the dissociation of adsorbed Ru(OH) into adsorbed RuO and H on Ru(10-15) was studied in RPBE//rev-vdW-DF2 (remark: this method puts whole depositions too far uphill), where its Δ_rE for separately adsorbed species equals -0.47 eV.

Within RPBE//rev-vdW-DF2, *MoO2(CH3)Br + *H → *MoO2Br + *CH4 on Mo(110) (remark: this method puts whole depositions too far uphill) is found to have a Δ_rE for separately adsorbed species of 0.01 eV.